Computed values

AM05 predicts that Co4RuWSi4 (Cmmm) has a heat of formation of -0.2 eV atom⁻¹.
r2SCAN meta-GGA gives LiYSe2 (P4/mmm) a heat of formation of -1.9 eV atom⁻¹.
SCAN predicts that Zr2B (R3m) (remark: doubtful: it includes the strain energy of another functional's geometry) has a heat of formation of -0.5 eV atom⁻¹.
PET-OMat-S (machine-learned potential) gives V6Mo3Ti2Cr (Immm) a heat of formation of 0.0 eV atom⁻¹.
MACE-MPA-0 (machine-learned potential) predicts that AgCuO2 (Pmna) has a heat of formation of -0.5 eV atom⁻¹.
PET-MAD-S 1.6+D3(BJ) (machine-learned potential) gives YAgSe2 (P3m1) a heat of formation of -1.4 eV atom⁻¹.
DFT-LDA predicts that Al2In2N2PAs (Cm) (remark: doubtful: it includes the strain energy of another functional's geometry) has a heat of formation of -0.4 eV atom⁻¹.
DFT (PBEsol) gives Cu2MnGeS2Te2 (Fmm2) a heat of formation of -0.2 eV atom⁻¹.
BEEF-vdW predicts that VWRhPt (Pmmm) has a heat of formation of -0.3 eV atom⁻¹.
DFT (PBEsol) gives dolomite-type CdMgC2O6 a heat of formation of -1.8 eV atom⁻¹.
DFT (PBEsol) predicts that Ag2HgGeTe2S2 (C2) has a heat of formation of -0.1 eV atom⁻¹.
r2SCAN meta-GGA gives BaSrScNbO6 (Cm) a heat of formation of -3.4 eV atom⁻¹.
PET-OMAD-S (machine-learned potential) gives In3AlAs2P2 (Fmm2) a heat of formation of -0.3 eV atom⁻¹.
rMS-RPBEl predicts that Sc3SeS2 (Immm) has a heat of formation of -1.7 eV atom⁻¹.
TPSS gives Cd2HgIn3Sb3S3 (Cm) (remark: doubtful: it includes the strain energy of another functional's geometry) a heat of formation of -0.2 eV atom⁻¹.
optB88-vdW predicts that TiSi3C4 (R3m) (remark: doubtful: it includes the strain energy of another functional's geometry) has a heat of formation of -0.2 eV atom⁻¹.
MS-PBEl gives In4NAs2Bi (I-4) (remark: doubtful: it includes the strain energy of another functional's geometry) a heat of formation of 0.1 eV atom⁻¹.
optB88-vdW gives AgIn5 (P4/mmm) a heat of formation of 0.0 eV atom⁻¹.
r2SCAN meta-GGA gives SnSi4C3Ge2 (Cm) a heat of formation of 0.2 eV atom⁻¹.
r2SCAN meta-GGA predicts that MoPt2Co (P4/mmm) has a heat of formation of -0.2 eV atom⁻¹.
PBEsol+D3(BJ) predicts that Ag2HgGeTe2Se2 (C2) (remark: doubtful: it includes the strain energy of another functional's geometry) has a heat of formation of 0.0 eV atom⁻¹.
r2SCAN+D3(BJ)-ATM gives InAlBP3 (Cm) (remark: doubtful: it includes the strain energy of another functional's geometry) a heat of formation of -0.3 eV atom⁻¹.
DFT-LDA predicts that BaPdLi2 (R-3m) (remark: doubtful: it includes the strain energy of another functional's geometry) has a heat of formation of -0.2 eV atom⁻¹.
WC gives Li2ScAlO4 (I-42m) (remark: doubtful: it includes the strain energy of another functional's geometry) a heat of formation of -2.9 eV atom⁻¹.